Computed values

## ferroelectric orthorhombic HfO₂, complex of substitutional Ta on the Hf site and substitutional Mg on the Hf site, charge -2, spin 1/2, about C1 symmetry, nucleus: O with 3 Hf at 2.11 to 2.20 Å and 1 Ta at 2.24 Å, 2.24 Å from the atom with the most spin
DD-PBE0 on HSE06 geometries results
remark: the electron may be partly the host's own
¹⁷O hyperfine coupling (Axx + Ayy + Azz)/3: -0.28 MHz
A_dip(¹⁷O) (A∥ = A_iso + 2A_dip): -3.96 MHz
¹⁷O quadrupolar coupling constant CQ: -0.84 MHz
Voronoi spin population of the atom: 0.041 electrons